| Formula | Symmetry | System | Theory | Surface energy [J/m2] |
|---|---|---|---|---|
| (0001)-oriented AgBi2Te4 surface | R-3m | - | DFT (LDA) | 0.21 |
| TaPd3 | Pmmn | (012) surface | DFT-r2SCAN | 2.12 |
| (101)-oriented BaW3ReN5 surface | P4mm | - | r2SCAN+rVV10 | 1.78 |
| (0001)-oriented WMo2C2O2 surface | R-3m | - | DFT-r2SCAN | 0.04 |
| (001)-oriented Ti2Au surface | I4/mmm | - | DFT-r2SCAN | 1.67 |
| (101)-oriented Hf3BN surface | Pnma | - | DFT-r2SCAN | 2.64 |
| (0001)-oriented Tb4Zr2N5 surface | P-3m1 | - | DFT-r2SCAN | 1.53 |
| (01-12)-oriented Ta3BeB5 surface | R32 | - | DFT-r2SCAN | 2.46 |
| Li2AuAl | F-43m | (111) surface | DFT-r2SCAN | 0.79 |
| (103)-oriented Tc2Si surface | I4/mmm | - | DFT-r2SCAN | 2.34 |
| zinc phosphorus triselenide (Zn2P2Se6) | R-3 | (0001) surface plane | DFT-r2SCAN | 0.03 |
| (013)-oriented Ag2UW2O10 surface | Pnma | - | DFT-r2SCAN | 0.48 |
| MoTe | P63/m | (11-20) surface | DFT-r2SCAN | 0.01 |
| (110)-oriented LiCu15InB15S32 surface | P1 | - | DFT-r2SCAN | 0.32 |
| (102)-oriented Cu4S3 surface | P2_12_12 | - | DFT-r2SCAN | 0.51 |
| (01-11)-oriented BiPt2P7F24 surface | R3m | - | r2SCAN+rVV10 | 0.13 |